DFT results

According to PBEsol, a neutral Au-on-Ga antisite in AuGaAl [I-4m2] (under +4.5% of biaxial strain in the (001) plane, 24-atom cell) has a density of states within about 0.4 eV of the Fermi energy of 0.324 states/eV per atom.
At the PBEsol level, a neutral Mn interstitial in LaMnSi2 [Cmcm] (32-atom cell, from the pure elements) shows a defect formation enthalpy ΔHf of 1.67 eV.
At the LDA level, Zn substituting for Ga (Zn(Ga)) (site 3 of 3) in Ga3Al4P7 [R3m, no. 160] (1 out of 9) (remark: doubtful: it includes the strain energy of another functional's geometry) shows a substitution energy of 1.25 eV.
According to r2SCAN+D3(BJ), InGaS3 [R3c, no. 161] has a mean atomic volume of 19.9 Å³/atom.
According to r2SCAN, Nb substituting for Ti (Nb(Ti)) (site 1 of 3) in Ti5Al2C3 MAX phase (1 out of 20) (remark: doubtful: it includes the strain energy of another functional's geometry) has a substitution energy of 0.31 eV.
According to HSE06@PBE, Sn3PtSe8 [C2/m, no. 12] has a theoretical band-gap energy of 0.84 eV.
At the PBE level, a (010) slab of rhodium monosilicide [P2_1/c, no. 14] (4.6 Å thick film) shows a work function of 4.76 eV.
According to PBE, a (001) slab of BaSiN2 [Cmce, no. 64] (7.7 Å thick film) has an average nearest-neighbor distance ⟨dNN⟩ of 1.956 Å, a geometric slab thickness excluding atomic radii of 6.464 Å and a minimum atomic pair distance r_min of 1.658 Å.
According to PBE, a (11-20) slab of WRu [R-3m, no. 166] (6.9 Å thick film) (remark: doubtful) has a density of states within about 0.2 eV of the Fermi energy of 1.001 states/eV per atom.
According to PBE, a neutral Pd-on-Si antisite (next to 3 Ni and 6 Pd) in PdNiSi [P31m] (27-atom cell, from the pure elements) has a defect formation enthalpy ΔHf of 2.24 eV.
At the PBE level, Sn4S6TeSe [Cm, no. 8] (remark: doubtful: the gap is so narrow that the bands may be inverted) shows an orientationally averaged effective hole mass (harmonic average) of 0.680 m₀.
At the PBEsol level, a (100) slab of La2Sb [I4/mmm, no. 139] (6.9 Å thick film) shows an average nearest-neighbor distance ⟨dNN⟩ of 3.256 Å, a geometric slab thickness excluding atomic radii of 5.776 Å and a minimum atomic pair distance r_min of 3.221 Å.
According to r2SCAN, GaAl5As5P [Pm] (remark: doubtful: it includes the strain energy of another functional's geometry) has a mixing energy relative to GaAl5As6 and GaAl5P6 in the Pmm2 structure of 1.069 meV per atom.
According to optB88-vdW, a nanosheet of 1T-platinum(IV) selenide (3 layers thick) has a work function of 4.94 eV.
At the HSE06@PBE level, a sheet of BiInSe2Te [R3m] (3 layers) shows a theoretical smallest valence-to-conduction band gap at the same k-point of 1.477 eV.
At the HSEsol level, In2PAs [P-4m2, no. 115] shows a theoretical band-gap energy of 0.52 eV.
At the PBE level, a (110) slab of LiPS3 [C2/m, no. 12] (5.6 Å thick film) shows an average nearest-neighbor distance ⟨dNN⟩ of 2.125 Å, a geometric slab thickness excluding atomic radii of 3.290 Å and a minimum atomic pair distance r_min of 1.999 Å.
At the PBE level, cubic SrHfO3 [Pm-3m] shows a unit cell dimension a of 4.156 Å, a density ρ of 7.265 g/cc, an average nearest-neighbor distance ⟨dNN⟩ of 2.250 Å and an average bond length from Hf to its 6 closest atoms of 2.078 Å. In experiments on it, a = 4.08 Å (E2_1 (perovskite type), listed as cubic, diffraction). In experiments on SrHfO3 (orthorhombic perovskite, Pnma), the density is 7.6 g/cm³.
At the LDA level, Si2CGe [P3m1, no. 156] (remark: doubtful: it includes the strain energy of another functional's geometry) shows an E_form of 0.32 eV/atom.
At the MACE-MPA-0 (machine-learned potential) level, a (110) slab of scandium orthotantalate [I4_1md, no. 109] (9.5 Å thick film) shows a surface energy of 0.96 J m-2.
At the revTPSS level, MgSn3O4 [Pmm2] shows a theoretical smallest valence-to-conduction band gap at the same k-point of 1.891 eV.
At the PBE level, a (11-20) slab of CoAg [P-6m2, no. 187] (6.8 Å thick film) shows a density of states within about 0.2 eV of the Fermi energy of 1.135 states/eV per atom, an electron spin polarization in an energy window around EF of -66.23 % and a maximum local spin moment of 1.848 Bohr magnetons.
According to HSE06@PBE, diamond cubic Si [Fd-3m] has a theoretical maximum gap around the Fermi energy of 1.258 eV and a theoretical energy gap between occupied and unoccupied states of 1.258 eV. When it is measured, the band gap is 1.11 eV (cubic).
According to EAM (force field), a (010) slab of WMo3 [Cmmm, no. 65] (6.7 Å thick film) has a surface energy of 2.27 J m-2.
According to optB88-vdW, NbW3Se8 [Pmm2, no. 25] has a density of states within about 0.4 eV of the Fermi energy of 0.287 states/eV per atom.
At the r2SCAN level, a (100) slab of ThSbTe [P4/nmm, no. 129] (4.4 Å thick film) shows a work function of 4.51 eV.
According to PBEsol, a neutral Se-site vacancy (V(Se)) in TlSe-type thallium indium selenide (32-atom simulation cell, with respect to the elemental phases) has a defect formation enthalpy ΔHf of 1.95 eV.
At the GFN1-xTB (tight binding) level, a nanosheet of B4PN3 shows a mean in-plane stiffness (2D Young's modulus) of 195.8 N/m.
According to PBEsol, a nanosheet of Zr3SeS5 has a CBM depth below vacuum of 5.32 eV.
At the LDA level, a (010) slab of iron diarsenide [Pnnm, no. 58] (14.7 Å thick film) (remark: doubtful) shows a surface energy of 1.75 J m-2.
According to vdW-DF-C09, I substituting for S (I(S)) (next to 6 Mg) in Cd4Mg2S3Se3 [P-3m1, no. 164] (1 out of 9) has a density of states within about 0.4 eV of the Fermi energy of 0.054 states/eV per atom.
At the PBEsol level, a sheet of WMoTe4 [Cm] (1 layer) shows a CBM depth below vacuum of 3.63 eV.